Computed values

Task: estimate the r2SCAN result for L21 Co2TiSn.
Answer: density 8.50 g/cm³, energy above competing phases -68 meV/atom, cohesive energy 4.72 eV/atom and states at Fermi level 0.21 per eV per atom
In the lab, it shows a density of 8.49 g/cm³ (AlCu2Mn type, X-ray density).

Task: estimate the r²SCAN+U result for Cs3NiO3 [P2_1/c, #14].
Answer: density 5.11 g/cm³ and energy above competing phases 7 meV/atom

Task: estimate the r2SCAN result for Sc3Zr2N5 [C2/m, #12].
Answer: density 5.53 g/cm³, energy above competing phases 4 meV/atom, cohesive energy 6.86 eV/atom and states at Fermi level 0.21 per eV per atom

Task: estimate the r²SCAN+rVV10 result for Tl3InTeSe3 [Cm].
Answer: density 7.71 g/cm³, energy above competing phases 26 meV/atom and cohesive energy 3.01 eV/atom

Task: estimate the r2SCAN result for ScHfPd6 [Fm-3m, #225].
Answer: density 11.39 g/cm³, energy above competing phases -8 meV/atom, cohesive energy 5.27 eV/atom and states at Fermi level 0.18 per eV per atom

Q: What does r²SCAN+rVV10 give for Be3SnTe4 [Pm, #6]?
A: The density is 5.33 g/cm³ and the cohesive energy is 3.45 eV/atom.

Task: estimate the optB86b-vdW result for rhombohedral BS.
Answer: density 2.60 g/cm³ and energy above competing phases -62 meV/atom

Task: estimate the revTPSS result for Ti2FeRu [Fm-3m, #225].
Answer: density 7.81 g/cm³ and states at Fermi level 0.23 per eV per atom

Task: estimate the PBEsol result for V2NH [P-3m1, #164].
Answer: density 6.08 g/cm³ and states at Fermi level 0.65 per eV per atom

Q: What does r²SCAN+rVV10 give for Sc3O2S2 [R-3m, #166]?
A: The density is 3.73 g/cm³, the energy above competing phases is 27 meV/atom, the cohesive energy is 6.50 eV/atom and the states at Fermi level is 0.42 per eV per atom.

Q: What does r²SCAN+rVV10 give for SnS2 [Fd-3m]?
A: The density is 4.36 g/cm³, the energy above competing phases is -84 meV/atom and the cohesive energy is 3.73 eV/atom.
In experiments on SnS2 (P-3m1), the cohesive energy is 3.49 eV per atom (heats of formation). In experiments on SnS2 (α), the density is 4.5 g/cm³.

Q: What does r²SCAN+U give for MgMnTi3O8 [Pmn2_1, #31]?
A: The density is 3.85 g/cm³.

Q: What does r2SCAN give for NaLuCd2Te4 [P-3m1, #164]?
A: The density is 5.85 g/cm³, the energy above competing phases is 40 meV/atom and the cohesive energy is 3.07 eV/atom.

Q: What does r²SCAN+rVV10 give for Cs2Au3 [R-3m, #166]?
A: The density is 8.63 g/cm³, the energy above competing phases is 89 meV/atom, the cohesive energy is 2.80 eV/atom and the states at Fermi level is 0.39 per eV per atom.

Q: What does r2SCAN give for Mg2InB2 [P6_3/mmc, #194]?
A: The density is 4.25 g/cm³, the cohesive energy is 3.78 eV/atom and the states at Fermi level is 0.204 per eV per atom.

Task: estimate the r2SCAN result for KBa2GaO4 [Pnma, #62].
Answer: density 5.24 g/cm³, energy above competing phases -13 meV/atom and cohesive energy 4.80 eV/atom

Task: estimate the r2SCAN result for CdZnSn2GeTe5 [R3m, #160].
Answer: density 5.92 g/cm³, energy above competing phases 40 meV/atom and cohesive energy 2.74 eV/atom

Q: What does r²SCAN+rVV10 give for YAl3(BO3)3(OH)3 [R3, #146]?
A: The density is 3.64 g/cm³, the energy above competing phases is 73 meV/atom and the cohesive energy is 6.14 eV/atom.

Task: estimate the r2SCAN result for BaAu2SnTe4 [C222_1, #20].
Answer: density 6.87 g/cm³, energy above competing phases -11 meV/atom and cohesive energy 3.30 eV/atom

Q: What does r2SCAN give for Y3S3Cl [Pm-3m]?
A: The density is 4.06 g/cm³, the energy above competing phases is 350 meV/atom, the cohesive energy is 5.26 eV/atom and the states at Fermi level is 0.25 per eV per atom.

Q: What does r²SCAN+rVV10 give for In2Pb2As [P-4m2, #115]?
A: The density is 7.54 g/cm³, the cohesive energy is 2.83 eV/atom and the states at Fermi level is 0.381 per eV per atom.

Q: What does r²SCAN+U give for SrHfV2O8 [P-1, #2]?
A: The density is 5.69 g/cm³ and the energy above competing phases is 34 meV/atom.

Q: What does r2SCAN give for Tc5Si3 [I4/mcm, #140]?
A: The density is 8.97 g/cm³, the energy above competing phases is 24 meV/atom, the cohesive energy is 6.09 eV/atom and the states at Fermi level is 0.82 per eV per atom.
In experiments on Tc5Si3 (phase not stated), the density is 8.968 g/cm³ (X-ray).

Task: estimate the r2SCAN result for AgZn3 [Pm-3m].
Answer: density 8.54 g/cm³, energy above competing phases 44 meV/atom, cohesive energy 1.82 eV/atom and states at Fermi level 0.26 per eV per atom